1. Nb3As2P (Imm2), (010) surface, 5.1 Å film: r²SCAN work function 4.64 eV
2. Pd3Ni7 (P-6m2), Zn substituting for Ni (site 4 of 4), 14.3% Zn: r²SCAN density of states within about 0.4 eV of the Fermi level 1.120 states/eV per atom, spin polarisation near the Fermi level -57.33 %, net spin moment of the cell 4.818 μB, largest spin moment on one atom 0.905 μB
3. Ru-Co compound Ru2Co3, (100)-cut slab, around 11 Å thick, {211} surface in the parent cubic setting: GGA-PBEsol (remark: doubtful) lattice constant a 2.553 Å, lattice constant b 6.173 Å, mean distance to the nearest neighbour 2.458 Å, height between the outermost atoms 9.965 Å
4. Pb2CdI6 (lead cadmium iodide) (P-31m): HSE06+D3 calculated band gap 3.17 eV
5. MgGeSb2 (P3m1), (11-20) surface, 8.9 Å film: WC (remark: doubtful: it includes the strain energy of another functional's geometry) surface energy 0.27 J/m²
6. ordered GaP0.5Sb0.5(110) slab (I-42d), film thickness 16.3 Å: LDA ionization potential 5.07 eV
7. MgInCl3 (magnesium indium chloride) (Pm-3m), Br on the Cl site, substituted fraction x = 1/24: r²SCAN (remark: doubtful: the cell's symmetry or starting geometry may have kept it from a lower structure) substitution energy 0.54 eV
8. Cs2SrZn2Se4 (cesium strontium zinc selenide) (C2/m): PET-OMAD-S (machine-learned potential) energy of formation -1.20 eV per atom
9. Zr4SiC2 (Cmcm): HSE calculated band gap 0.00 eV
10. Hf2TaS5Te (P3m1), neutral S vacancy (site 4 of 5), 36-atom cell, from the pure elements: r2SCAN+D3(BJ) defect formation energy 4.60 eV
11. In2Al6As6BiSb (Cm): PET-MAD-S 1.6 (machine-learned potential) energy of formation -0.38 eV per atom
12. Zr5Ga3O (zirconium gallium oxide) (P6_3/mcm): GGA-PBEsol density of states within about 0.4 eV of the Fermi level 0.626 states/eV per atom